Crystal & Space group & System & Functional & Remark & Result & expt. \\
\hline
C & - & substitutional F dopant in a sheet, 1 in 32 & GGA-PBEsol & - & cell parameter a 2.422 Å; separation of the outermost nuclei along the surface normal 1.991 Å; ⟨dNN⟩ (dopant site, 3-fold coordination) 2.019 Å; relative change in area per atom -2.197 % & - \\
AlB₂(11-20) slab & P6/mmm, hexagonal & 6.0 Å film & LDA & - & vacuum work function 5.0 eV & - \\
KBiS₂(11-20) slab & R-3m, rhombohedral & 10.2 Å film & LDA & doubtful: it includes the strain energy of another functional's geometry & γ_surf 0.6 J m-2 & - \\
matlockite-type SrFCl(100) slab & - & 4.2 Å film & GGA-PBE & - & average distance from each atom to its closest neighbor 2.583 Å; distance between the top and bottom atomic planes of the slab 3.158 Å; minimum nearest-neighbour distance 2.422 Å & - \\
SiGe₃ & P-4m2, tetragonal & - & GFN1-xTB (tight binding) & - & polycrystalline shear modulus in the Voigt-Reuss-Hill approximation 36.19 GPa; Young's modulus (Voigt–Reuss–Hill average) 93.08 GPa; ΔH_mix from the Fd-3m end members Si and Ge -34.93 meV atom⁻¹; Poisson's ratio (Voigt–Reuss–Hill average) 0.286; aggregate compressional wave velocity VP 5.297 km/s; polycrystalline shear wave velocity 2.899 km/s & - \\
NbOI₂ & P1, triclinic & neutral O vacancy, 32-atom cell, from the pure elements & LDA & doubtful: it includes the strain energy of another functional's geometry & defect formation energy 5.6 eV & - \\
Ge₂Si & P3m1, trigonal & neutral Ge vacancy (next to 1 Ge and 3 Si), 24-atom cell, Ge-rich & LDA & doubtful: it includes the strain energy of another functional's geometry & defect formation energy 2.7 eV & - \\
HfZrNbN₃(110) slab & I4mm, tetragonal & 4.5 Å film & GGA-PBE & - & vacuum work function 2.8 eV & - \\
MgCdSn₂P₄ & I-4, tetragonal & Ag substitutional on Cd, 1 in 4 & GGA-PBEsol & - & ΔE_sub 1.1 eV & - \\
BaSe2 & C2/c & (010) surface, 9.6 Å film & HSE06@PBE & - & calculated Eg 1.8 eV & - \\
Zn₄Se₂TeS & I-42m, tetragonal & - & r²SCAN & - & polycrystalline shear wave velocity 2.409 km/s; Debye temperature from elastic constants 280.6 K & - \\
Cd9Zn2HgS12 & Cm & - & r²SCAN & - & directionally averaged hole effective mass (harmonic mean) 0.403 m_0; E_mix (ref. Cd₃ZnS₄ and Cd₃HgS₄, both Cm) -3.261 meV atom⁻¹ & - \\
CoCu₄ & C2/m, monoclinic & - & EAM (force field) & - & B0 132 GPa & - \\
InAl₂AsSb₂(010) slab & Cm, monoclinic & 4.4 Å film & PET-OMat-S+D3(BJ) (machine-learned potential) & - & γ_surf 0.6 J m-2 & - \\
In₃Ga₂As₅ & Cm, monoclinic & neutral Ga vacancy (site 2 of 2), 30-atom cell & GGA-PBE & - & mean outward displacement of first-shell atoms from the defect site -0.231 Å; max. displacement of host atoms 0.387 Å & - \\
Zr₄AlPb & P-6m2, hexagonal & - & GGA-PBEsol & - & density of electronic states g(E) within roughly 0.2 eV on either side of the Fermi level 0.830 states/eV per atom & - \\
CdO & P4₂/mmc, tetragonal & - & r²SCAN & - & calculated Eg 0.0 eV & CdO (rocksalt, Fm-3m): band gap 0.84 eV (300 K, indirect) \\
Ga₂Al₂PSb₃ & R3m, rhombohedral & - & LDA & - & density of electronic states g(E) within roughly 0.4 eV on either side of the Fermi level 0.054 states/eV per atom & - \\
bcc Fe & Im-3m, cubic & - & LDA & - & density of electronic states g(E) within roughly 0.4 eV on either side of the Fermi level 0.995 states/eV per atom; spin polarisation of the electronic states near the Fermi level 28.59 %; max. atomic spin moment ms 2.130 μ_B & ordered moment 2.18 μB (for Fe, net of 3d and 4s parts, neutron diffraction) \\
Al₃P₂As(11-20) slab & P3m1, trigonal & 7.8 Å film & PBE+D3 & - & CBM depth below vacuum 4.2 eV & - \\
arsenopyrite (FeAsS) & - & (010) slab, 5.6 Å film & GGA-PBE & doubtful & CBM depth below vacuum 4.7 eV & - \\
Ba₂LaNbO₆(010) slab & C2/m, monoclinic & 12.3 Å film & GGA-PBE & - & CBM depth below vacuum 2.5 eV & - \\
Li₃AgC₂O₆ & P1, triclinic & - & SevenNet-0 (machine-learned potential) & - & formation energy -1.6 eV per atom & - \\
AgAu₄In₅ & Pm, monoclinic & - & GGA-PBEsol & doubtful: the cell and its end members may not have kept one structure & E_mix (ref. AgIn and AuIn, both Pm) -21.44 meV atom⁻¹ & - \\